At the r2SCAN on HSE06 geometries level, a P–N defect pair (P(C)–N(C)) in 4H-CSi (space group No. 186) (4H polytype, charge +1, spin 1/2, on the hexagonal site of C and the hexagonal site of C, about C1 symmetry, nucleus: C with 4 Si at 1.87 to 1.89 Å, 3.26 Å from the atom with the most spin) (remark: sensitive to the k-mesh; rough, as it's sensitive to the k-mesh; in a test radical the isotropic part was over 25% off the all-electron value) shows an isotropic ¹³C hyperfine coupling constant of 27.4 MHz and a ¹³C anisotropic hyperfine parameter b (A∥ = a + 2b) of 1.89 MHz. At the ωB97X-D3(BJ) level, gaseous P(OH)3⁺ (doublet, cation of: trihydroxyphosphine) shows a r(P-O) (center to ligand) of 1.553 Å and an oxygen–phosphorus–oxygen angle of 108 °.